Relaxed structures from a DFT study of the reaction O-V(NMe2)3* → O-V(NMe2)(NMeCH2)* + HNMe2 (hydrogen transfer between ligands; following O-H* + V(NMe2)4 → O-V(NMe2)3* + HNMe2; the grafted V is bonded to one O of the surface) on α-cristobalite SiO2(101) with 4.9 single silanols per nm²

They can include metastable forms and reference structures, such as a clean host or a free molecule. Learned potentials proposed many of the starting structures, and made any amorphous part.

A slab (C4H26N2O64Si32V, net moment 1 μB), relaxed in r2SCAN+rVV10 with the first 40 atoms held:
129
Lattice="12.8567 0 0 -2.0524 12.6918 0 0 0 25" pbc="T T F"
H 7.08 2.814 6
H 3.353 5.987 6
H -0.375 9.16 6
H 8.755 12.333 6
H 1.73 0.184 6.474
H 10.859 3.357 6.474
H 7.132 6.53 6.474
H 3.405 9.703 6.474
O 5.86 1.102 7.332
O 2.133 4.275 7.332
O 11.262 7.448 7.332
O 7.535 10.621 7.332
Si 6.589 2.542 7.355
Si 2.862 5.715 7.355
Si -0.866 8.888 7.355
Si 8.264 12.061 7.355
Si 2.254 0.294 7.843
O 9.266 0.518 7.774
Si 11.383 3.467 7.843
O 5.539 3.691 7.774
Si 7.656 6.64 7.843
O 1.812 6.864 7.774
Si 3.929 9.813 7.843
O 10.942 10.037 7.774
O 0 2.816 7.898
O 9.129 5.989 7.898
O 5.402 9.162 7.898
O 1.675 12.335 7.898
Si 5.232 0.017 8.345
O 2.383 1.84 8.29
Si 1.505 3.19 8.345
O 11.512 5.013 8.29
Si 10.634 6.363 8.345
O 7.785 8.186 8.29
Si 6.907 9.536 8.345
O 4.058 11.358 8.29
O 7.806 2.577 8.414
O 4.078 5.75 8.414
O 0.351 8.923 8.414
O 9.48 12.096 8.414
Si 9.107 1.719 8.855
O 10.407 2.676 8.865
Si 5.379 4.894 8.852
O 6.68 5.851 8.862
Si 1.65 8.063 8.85
O 2.951 9.021 8.863
Si 10.779 11.237 8.853
O -0.775 12.193 8.864
O 5.219 0.649 9.828
O 1.523 3.831 9.824
O 10.656 7.012 9.82
O 6.92 10.202 9.817
O 1.465 7.452 10.333
O 10.577 10.654 10.346
O 8.935 1.151 10.364
O 5.209 4.329 10.354
O 9.193 5.366 11.241
O 5.434 8.564 11.213
Si 4.541 0.48 11.282
O 0.067 2.189 11.262
Si 0.853 3.607 11.27
Si 9.982 6.781 11.26
Si 6.245 9.962 11.255
O 1.697 11.767 11.348
O 3.579 1.732 11.595
O -0.169 4.822 11.583
O 8.962 7.99 11.585
O 5.236 11.176 11.616
Si 9.413 1.382 11.897
Si 5.671 4.578 11.886
Si 1.934 7.708 11.862
Si 11.066 10.864 11.878
O 3.405 7.098 12.137
O -0.331 10.23 12.113
O 10.875 0.775 12.182
O 7.135 3.957 12.168
O 5.81 6.154 12.223
O 2.06 9.281 12.161
O -1.668 12.433 12.233
O 9.509 2.949 12.264
O 5.753 0.524 12.367
Si 12.437 1.129 12.394
O 1.996 3.65 12.41
Si 8.684 4.331 12.386
O 11.137 6.802 12.392
Si 4.945 7.509 12.351
O 7.401 9.969 12.386
Si 1.208 10.635 12.419
Si -0.39 5.943 12.734
Si 8.728 9.108 12.736
Si 5.002 12.343 12.703
O 8.346 0.602 12.847
Si 3.343 2.824 12.786
O 4.603 3.845 12.843
O 0.878 6.943 12.825
O 9.996 10.104 12.833
O 8.932 5.012 13.848
O 5.181 8.212 13.808
O -0.153 1.774 13.865
O 1.458 11.146 13.912
H 6.092 8.177 14.135
O 8.366 8.378 14.149
H 0.763 1.738 14.178
O 3.065 2.127 14.202
H 9.846 4.98 14.166
O -0.74 5.224 14.155
H 4.916 10.691 14.231
O 4.623 11.612 14.151
H 8.74 7.504 14.305
H -0.295 4.394 14.355
H 3.839 1.637 14.655
H 6.83 1.61 15.109
V 2.691 11.641 15.187
N 4.938 0.822 15.558
C 6.124 1.565 15.941
H 5.858 2.593 16.209
H 5.428 10.371 16.196
N 3.326 10.261 16.251
H 4.771 8.73 16.385
C 4.069 0.299 16.533
H 3.021 0.59 16.455
H 1.281 9.963 16.629
H 2.264 8.495 16.716
C 4.628 9.785 16.652
H 6.629 1.111 16.803
C 2.254 9.57 16.942
H 4.442 0.2 17.556
H 4.753 9.871 17.741
H 2.327 9.691 18.032

A slab (C4H26N2O64Si32V, net moment 1 μB), relaxed in r2SCAN+rVV10 with the first 40 atoms held:
129
Lattice="12.8567 0 0 -2.0524 12.6918 0 0 0 25" pbc="T T F"
H 7.08 2.814 6
H 3.353 5.987 6
H -0.375 9.16 6
H 8.755 12.333 6
H 1.73 0.184 6.474
H 10.859 3.357 6.474
H 7.132 6.53 6.474
H 3.405 9.703 6.474
O 5.86 1.102 7.332
O 2.133 4.275 7.332
O 11.262 7.448 7.332
O 7.535 10.621 7.332
Si 6.589 2.542 7.355
Si 2.862 5.715 7.355
Si -0.866 8.888 7.355
Si 8.264 12.061 7.355
Si 2.254 0.294 7.843
O 9.266 0.518 7.774
Si 11.383 3.467 7.843
O 5.539 3.691 7.774
Si 7.656 6.64 7.843
O 1.812 6.864 7.774
Si 3.929 9.813 7.843
O 10.942 10.037 7.774
O 0 2.816 7.898
O 9.129 5.989 7.898
O 5.402 9.162 7.898
O 1.675 12.335 7.898
Si 5.232 0.017 8.345
O 2.383 1.84 8.29
Si 1.505 3.19 8.345
O 11.512 5.013 8.29
Si 10.634 6.363 8.345
O 7.785 8.186 8.29
Si 6.907 9.536 8.345
O 4.058 11.358 8.29
O 7.806 2.577 8.414
O 4.078 5.75 8.414
O 0.351 8.923 8.414
O 9.48 12.096 8.414
Si 9.104 1.718 8.854
O 10.406 2.674 8.865
Si 5.377 4.892 8.857
O 6.68 5.847 8.864
Si 1.651 8.067 8.856
O 2.956 9.019 8.862
Si 10.781 11.238 8.856
O -0.777 12.196 8.861
O 5.258 0.663 9.819
O 1.513 3.833 9.824
O 10.637 6.997 9.828
O 6.943 10.178 9.819
O 8.907 1.147 10.356
O 5.183 4.339 10.366
O 1.461 7.516 10.364
O 10.594 10.667 10.355
Si 4.542 0.434 11.241
O 0.009 2.215 11.249
O 5.447 8.529 11.224
Si 6.239 9.942 11.241
O 1.687 11.728 11.22
Si 0.823 3.616 11.261
O 9.155 5.366 11.265
Si 9.951 6.779 11.268
O 3.551 1.673 11.537
O 5.214 11.16 11.525
O -0.17 4.849 11.58
O 8.944 8.002 11.588
Si 9.355 1.363 11.898
Si 5.617 4.552 11.914
Si 1.899 7.768 11.905
Si 11.055 10.898 11.895
O 10.826 0.772 12.175
O 7.089 3.957 12.191
O 3.368 7.158 12.188
O -0.338 10.302 12.177
O -1.705 12.474 12.243
O 9.446 2.929 12.273
O 5.721 6.12 12.296
O 2.015 9.328 12.281
O 5.709 0.457 12.374
Si 12.377 1.157 12.387
O 1.978 3.624 12.394
Si 8.642 4.323 12.404
O 11.106 6.803 12.401
Si 4.921 7.516 12.386
O 7.376 9.978 12.391
Si 1.208 10.736 12.436
Si 3.298 2.746 12.724
Si -0.414 5.956 12.741
Si 8.711 9.125 12.737
Si 4.968 12.267 12.674
O 8.295 0.553 12.83
O 4.557 3.758 12.847
O 0.839 6.974 12.842
O 9.975 10.125 12.829
O -0.236 1.834 13.849
O 5.188 8.249 13.826
O 1.516 11.448 13.826
O 8.895 4.993 13.868
O 2.955 1.952 14.102
H 4.983 10.543 14.131
O 4.612 11.436 14.06
H 3.207 1.018 14.166
H 0.668 1.774 14.187
H 9.807 4.962 14.187
O -0.751 5.215 14.152
H 6.1 8.192 14.151
O 8.346 8.401 14.151
H -0.361 4.348 14.309
H 8.764 7.557 14.347
H 1.689 8.85 14.855
H 6.939 1.244 15.272
V 2.756 11.367 15.31
H 5.381 2.104 15.375
H 2.992 7.837 15.498
C 2.264 8.618 15.753
C 6.054 1.407 15.891
N 5.404 0.154 16.186
N 2.923 9.806 16.264
H 3.375 0.822 16.356
H 1.568 8.212 16.497
C 4.079 0.037 16.649
H 6.38 1.889 16.819
H 4.422 8.826 17.369
C 3.631 9.577 17.502
H 1.891 12.39 17.678
H 4.084 10.504 17.851
H 2.949 9.204 18.277

A slab (C4H26N2O64Si32V, net moment 1 μB), relaxed in r2SCAN+rVV10 with the first 40 atoms held:
129
Lattice="12.8567 0 0 -2.0524 12.6918 0 0 0 25" pbc="T T F"
H 7.08 2.814 6
H 3.353 5.987 6
H -0.375 9.16 6
H 8.755 12.333 6
H 1.73 0.184 6.474
H 10.859 3.357 6.474
H 7.132 6.53 6.474
H 3.405 9.703 6.474
O 5.86 1.102 7.332
O 2.133 4.275 7.332
O 11.262 7.448 7.332
O 7.535 10.621 7.332
Si 6.589 2.542 7.355
Si 2.862 5.715 7.355
Si -0.866 8.888 7.355
Si 8.264 12.061 7.355
Si 2.254 0.294 7.843
O 9.266 0.518 7.774
Si 11.383 3.467 7.843
O 5.539 3.691 7.774
Si 7.656 6.64 7.843
O 1.812 6.864 7.774
Si 3.929 9.813 7.843
O 10.942 10.037 7.774
O 0 2.816 7.898
O 9.129 5.989 7.898
O 5.402 9.162 7.898
O 1.675 12.335 7.898
Si 5.232 0.017 8.345
O 2.383 1.84 8.29
Si 1.505 3.19 8.345
O 11.512 5.013 8.29
Si 10.634 6.363 8.345
O 7.785 8.186 8.29
Si 6.907 9.536 8.345
O 4.058 11.358 8.29
O 7.806 2.577 8.414
O 4.078 5.75 8.414
O 0.351 8.923 8.414
O 9.48 12.096 8.414
Si 9.107 1.719 8.855
O 10.407 2.676 8.864
Si 5.379 4.894 8.852
O 6.68 5.851 8.861
Si 1.65 8.062 8.85
O 2.951 9.021 8.863
Si 10.78 11.237 8.854
O -0.775 12.193 8.864
O 5.218 0.647 9.829
O 1.523 3.832 9.823
O 10.656 7.013 9.82
O 6.92 10.202 9.817
O 1.465 7.45 10.332
O 10.578 10.654 10.346
O 8.935 1.151 10.363
O 5.21 4.33 10.354
O 9.19 5.369 11.242
O 5.432 8.567 11.214
Si 4.541 0.483 11.284
O 0.066 2.192 11.262
Si 0.853 3.61 11.27
Si 9.981 6.783 11.26
Si 6.245 9.964 11.255
O 1.696 11.771 11.357
O 3.581 1.736 11.593
O -0.17 4.825 11.582
O 8.962 7.994 11.584
O 5.237 11.18 11.614
Si 9.413 1.384 11.896
Si 5.671 4.58 11.887
Si 1.934 7.708 11.861
Si 11.068 10.866 11.878
O 3.405 7.099 12.137
O -0.331 10.233 12.115
O 10.876 0.777 12.182
O 7.134 3.959 12.17
O 5.81 6.157 12.222
O 2.06 9.283 12.156
O -1.667 12.436 12.23
O 9.509 2.951 12.26
O 5.754 0.529 12.367
Si 12.437 1.131 12.394
O 1.995 3.653 12.409
Si 8.684 4.332 12.387
O 11.136 6.804 12.393
Si 4.944 7.511 12.352
O 7.401 9.972 12.386
Si 1.21 10.635 12.424
Si -0.391 5.945 12.733
Si 8.728 9.111 12.736
Si 5.002 12.347 12.703
O 8.347 0.604 12.848
Si 3.342 2.827 12.785
O 4.602 3.849 12.843
O 0.877 6.945 12.824
O 9.996 10.107 12.833
O 8.934 5.01 13.849
O 5.18 8.213 13.809
O -0.152 1.775 13.865
O 1.464 11.135 13.921
H 6.09 8.178 14.137
O 8.366 8.381 14.148
O 4.623 11.613 14.149
H 0.764 1.739 14.178
O 3.063 2.128 14.2
H 9.849 4.98 14.165
O -0.74 5.225 14.153
H 4.92 10.694 14.23
H 8.743 7.509 14.307
H -0.293 4.397 14.355
H 3.836 1.637 14.653
H 6.831 1.603 15.118
V 2.694 11.644 15.193
N 4.932 0.826 15.556
C 6.114 1.574 15.941
H 5.847 2.607 16.188
H 5.45 10.401 16.181
N 3.348 10.293 16.286
H 3.012 0.592 16.448
H 4.797 8.761 16.396
C 4.061 0.305 16.532
C 4.661 9.818 16.659
H 1.316 10.006 16.734
H 6.607 1.134 16.818
H 2.301 8.538 16.819
C 2.298 9.617 17.023
H 4.432 0.213 17.556
H 4.811 9.912 17.743
H 2.405 9.76 18.108

A slab (C4H26N2O64Si32V, net moment 1 μB), relaxed in r2SCAN+rVV10 with the first 40 atoms held:
129
Lattice="12.8567 0 0 -2.0524 12.6918 0 0 0 25" pbc="T T F"
H 7.08 2.814 6
H 3.353 5.987 6
H -0.375 9.16 6
H 8.755 12.333 6
H 1.73 0.184 6.474
H 10.859 3.357 6.474
H 7.132 6.53 6.474
H 3.405 9.703 6.474
O 5.86 1.102 7.332
O 2.133 4.275 7.332
O 11.262 7.448 7.332
O 7.535 10.621 7.332
Si 6.589 2.542 7.355
Si 2.862 5.715 7.355
Si -0.866 8.888 7.355
Si 8.264 12.061 7.355
Si 2.254 0.294 7.843
O 9.266 0.518 7.774
Si 11.383 3.467 7.843
O 5.539 3.691 7.774
Si 7.656 6.64 7.843
O 1.812 6.864 7.774
Si 3.929 9.813 7.843
O 10.942 10.037 7.774
O 0 2.816 7.898
O 9.129 5.989 7.898
O 5.402 9.162 7.898
O 1.675 12.335 7.898
Si 5.232 0.017 8.345
O 2.383 1.84 8.29
Si 1.505 3.19 8.345
O 11.512 5.013 8.29
Si 10.634 6.363 8.345
O 7.785 8.186 8.29
Si 6.907 9.536 8.345
O 4.058 11.358 8.29
O 7.806 2.577 8.414
O 4.078 5.75 8.414
O 0.351 8.923 8.414
O 9.48 12.096 8.414
Si 9.107 1.719 8.855
O 10.407 2.676 8.865
Si 5.379 4.894 8.852
O 6.68 5.851 8.862
Si 1.65 8.062 8.85
O 2.951 9.021 8.863
Si 10.78 11.237 8.854
O -0.775 12.193 8.864
O 5.219 0.649 9.828
O 1.523 3.832 9.824
O 10.656 7.013 9.82
O 6.92 10.201 9.817
O 1.465 7.45 10.333
O 10.578 10.654 10.346
O 8.936 1.151 10.363
O 5.209 4.329 10.354
O 9.191 5.368 11.242
O 5.433 8.565 11.214
Si 4.541 0.482 11.282
O 0.066 2.191 11.262
Si 0.853 3.609 11.27
Si 9.981 6.782 11.26
Si 6.245 9.963 11.255
O 1.696 11.769 11.351
O 3.579 1.734 11.594
O -0.17 4.824 11.582
O 8.962 7.993 11.585
O 5.236 11.178 11.615
Si 9.413 1.383 11.897
Si 5.671 4.579 11.887
Si 1.934 7.708 11.862
Si 11.067 10.865 11.878
O 3.405 7.099 12.138
O -0.331 10.232 12.115
O 10.875 0.776 12.183
O 7.134 3.958 12.17
O 5.81 6.155 12.223
O 2.06 9.282 12.157
O -1.667 12.435 12.231
O 9.509 2.95 12.262
O 5.753 0.527 12.367
Si 12.437 1.13 12.394
O 1.996 3.652 12.409
Si 8.684 4.331 12.387
O 11.136 6.804 12.392
Si 4.944 7.51 12.352
O 7.401 9.971 12.386
Si 1.209 10.636 12.421
Si -0.391 5.945 12.733
Si 8.728 9.11 12.736
Si 5.001 12.346 12.703
O 8.346 0.603 12.848
Si 3.342 2.825 12.786
O 4.603 3.846 12.843
O 0.877 6.944 12.824
O 9.995 10.106 12.833
O 8.933 5.011 13.849
O 5.181 8.212 13.809
O -0.152 1.775 13.865
O 1.463 11.141 13.915
H 6.092 8.177 14.136
O 8.366 8.38 14.149
H 0.765 1.74 14.177
O 3.061 2.128 14.201
H 9.848 4.98 14.165
O -0.742 5.224 14.153
H 4.917 10.693 14.231
O 4.622 11.613 14.15
H 8.743 7.508 14.307
H -0.294 4.396 14.355
H 3.832 1.635 14.655
H 6.816 1.619 15.104
V 2.692 11.64 15.191
N 4.93 0.821 15.559
C 6.115 1.567 15.94
H 5.846 2.592 16.215
H 5.434 10.408 16.204
N 3.333 10.269 16.265
H 4.801 8.757 16.394
C 4.065 0.294 16.538
H 3.015 0.581 16.463
C 4.644 9.81 16.662
H 1.295 9.952 16.66
H 6.627 1.11 16.797
H 2.296 8.497 16.756
C 2.274 9.573 16.971
H 4.443 0.196 17.559
H 4.77 9.897 17.75
H 2.353 9.707 18.059
